HfCl3 (hafnium chloride) in R-3
functional: PET-OMAD-S (machine-learned potential)
remark: doubtful: it includes the strain energy of another functional's geometry
energy relative to the P-31m phase: 0.48 meV/atom